DFT results

formula	method	remark	activation barrier relative to the adsorbed reactant [eV]
the reaction SiF3* → SiF2* + F* on Rh(211)	optB88-vdW//rev-vdW-DF2	the same calculation in rev-vdW-DF2 missed its lab check	0.84